Computed values

Calculations on WRu6Ti5 (Cmmm) with PBEsol yield a ΔHf of -0.58 eV per atom.
Calculations on C40 TaSi2 (P6422) with WC (remark: doubtful: it includes the strain energy of another functional's geometry) yield a ΔHf of -0.54 eV per atom. When it is measured, the formation enthalpy is -116 kJ/mol (298 K).